| crystal | space group | system | functional | remark | RPBE dissociative adsorption energy of CH4 (adjacent fragments) [eV] |
|---|---|---|---|---|---|
| Zr2CoCuSn2 | I-42d | (110) surface | RPBE | on (110), C next to Sn and Zr, H to Co and Zr | -0.45 |